{"compound": "Si2AsP", "system": "isolated sheet, in-plane strain: +2%, biaxial", "method": "PBE", "⟨dNN⟩ [Å]": 2.331, "height difference Δz between the highest and lowest atoms [Å]": 4.687, "minimum first-shell coordination distance d_min of P [Å]": 2.285, "maximum first-shell bond length around phosphorus [Å]": 2.332}